{"formula": "gaseous TiEtCl2⁻", "case": "triplet, rearranged, anion of: dichloro(ethyl)titanium", "xc": "ωB97X-D3(BJ)", "shortest Ti–C distance [Å]": 2.174, "shortest Ti–Cl distance [Å]": 2.353}
{"formula": "gaseous TiCp(NH2)⁺", "case": "doublet, cation of: amido(cyclopentadienyl)titanium", "xc": "ωB97X-D3(BJ)", "minimum Ti–C distance between central atom and ligand [Å]": 2.260, "maximum centre-to-ligand Ti–C distance [Å]": 2.364, "Ti-N internuclear distance [Å]": 1.870, "Cp–Ti–N bond angle [deg]": 163}
{"formula": "gaseous TiCpMe2", "case": "name: (cyclopentadienyl)dimethyltitanium", "xc": "ωB97X-D3(BJ)", "minimum Ti–C distance between central atom and ligand [Å]": 2.106, "maximum centre-to-ligand Ti–C distance [Å]": 2.380, "angle C-Ti-C [deg]": 115, "C–Ti–Ct angle (Ct = cyclopentadienyl centroid) [deg]": 122}
{"formula": "gaseous TiCpI3", "xc": "PBE0-D3(BJ)", "r_min(Ti–C), centre to ligand [Å]": 2.331, "longest Ti-C bond length, centre to ligand [Å]": 2.346, "Ti-I bond length (central atom to ligand) [Å]": 2.591, "IAO atomic charge at the Ti centre [e]": 0.96, "net Bader charge on the Ti center [e]": 1.74}
{"formula": "gaseous TiCpMe3⁺", "case": "doublet, rearranged, cation of: (cyclopentadienyl)trimethyltitanium", "xc": "ωB97X-D3(BJ)", "shortest Ti–C distance [Å]": 2.047}
{"formula": "gaseous Ti(C5Me5)(OEt)3", "xc": "PBE0-D3(BJ)", "r_min(Ti–C), centre to ligand [Å]": 2.353, "longest Ti-C bond length, centre to ligand [Å]": 2.406, "r_min(Ti–O), centre to ligand [Å]": 1.793, "longest Ti-O bond length, centre to ligand [Å]": 1.843, "IAO atomic charge at the Ti centre [e]": 1.43, "net Bader charge on the Ti center [e]": 2.17}
{"formula": "gaseous Ti(MeCp)Cl3⁻", "case": "doublet, anion of: trichloro(methylcyclopentadienyl)titanium", "xc": "ωB97X-D3(BJ)", "minimum Ti–C distance between central atom and ligand [Å]": 2.324, "maximum centre-to-ligand Ti–C distance [Å]": 2.405, "minimum Ti–Cl distance between central atom and ligand [Å]": 2.324, "maximum centre-to-ligand Ti–Cl distance [Å]": 2.360, "smallest Cl–Ti–Cl valence angle [deg]": 97, "maximum bond angle θ(Cl-Ti-Cl) [deg]": 105}
{"formula": "gaseous TiCpMe⁻", "case": "quartet, anion of: (cyclopentadienyl)(methyl)titanium", "xc": "ωB97X-D3(BJ)", "remark": "a ground state's spin is unsure; more diffuse functions might bind the anion more", "minimum Ti–C distance between central atom and ligand [Å]": 2.244, "maximum centre-to-ligand Ti–C distance [Å]": 2.366, "C–Ti–Ct angle (Ct = cyclopentadienyl centroid) [deg]": 180}
{"formula": "gaseous TiCp2H2", "xc": "PBE0-D3(BJ)", "r_min(Ti–C), centre to ligand [Å]": 2.314, "longest Ti-C bond length, centre to ligand [Å]": 2.372, "Ti-H bond length (central atom to ligand) [Å]": 1.701, "IAO atomic charge at the Ti centre [e]": 1.04, "net Bader charge on the Ti center [e]": 1.73}
{"formula": "gaseous Ti(C5Me5)(NMe2)3", "xc": "PBE0-D3(BJ)", "r_min(Ti–C), centre to ligand [Å]": 2.387, "longest Ti-C bond length, centre to ligand [Å]": 2.459, "Ti-N bond length (central atom to ligand) [Å]": 1.924, "IAO atomic charge at the Ti centre [e]": 1.30, "net Bader charge on the Ti center [e]": 2.04}
{"formula": "gaseous Ti(C5Me5)⁻", "case": "triplet, anion of: (pentamethylcyclopentadienyl)titanium", "xc": "ωB97X-D3(BJ)", "remark": "a ground state's spin is unsure", "minimum Ti–C distance between central atom and ligand [Å]": 2.386, "maximum centre-to-ligand Ti–C distance [Å]": 2.449}
{"formula": "gaseous Ti(C5Me5)(OMe)⁺", "case": "doublet, cation of: methoxo(pentamethylcyclopentadienyl)titanium", "xc": "ωB97X-D3(BJ)", "minimum Ti–C distance between central atom and ligand [Å]": 2.246, "maximum centre-to-ligand Ti–C distance [Å]": 2.319, "Ti-O internuclear distance [Å]": 1.771, "C5Me5-Ti-O angle [degrees]": 167}
{"formula": "gaseous Ti(MeCp)(OiPr)3", "xc": "PBE0-D3(BJ)", "r_min(Ti–C), centre to ligand [Å]": 2.370, "longest Ti-C bond length, centre to ligand [Å]": 2.415, "r_min(Ti–O), centre to ligand [Å]": 1.802, "longest Ti-O bond length, centre to ligand [Å]": 1.832, "IAO atomic charge at the Ti centre [e]": 1.42, "net Bader charge on the Ti center [e]": 2.18}
{"formula": "gaseous TiCpF3⁻", "case": "doublet, anion of: (cyclopentadienyl)trifluorotitanium", "xc": "ωB97X-D3(BJ)", "minimum Ti–C distance between central atom and ligand [Å]": 2.388, "maximum centre-to-ligand Ti–C distance [Å]": 2.542, "minimum Ti–F distance between central atom and ligand [Å]": 1.865, "maximum centre-to-ligand Ti–F distance [Å]": 1.895, "smallest angle subtended at Ti by a Cp centroid and F [deg]": 110, "max ∠(Cp–Ti–F) [deg]": 126}
{"formula": "gaseous TiCpBr2⁺", "case": "singlet, cation of: dibromo(cyclopentadienyl)titanium", "xc": "ωB97X-D3(BJ)", "minimum Ti–C distance between central atom and ligand [Å]": 2.275, "maximum centre-to-ligand Ti–C distance [Å]": 2.306, "Ti(center)–Br(ligand) distance [Å]": 2.286, "angle Br-Ti-Br [deg]": 115, "smallest angle at Ti between Br and a Cp ring centroid [deg]": 122, "widest Br-Ti-Cp bond angle [deg]": 123}
{"formula": "gaseous TiCp2Me2", "xc": "PBE0-D3(BJ)", "r_min(Ti–C), centre to ligand [Å]": 2.148, "longest Ti-C bond length, centre to ligand [Å]": 2.410, "IAO atomic charge at the Ti centre [e]": 1.25, "net Bader charge on the Ti center [e]": 1.82}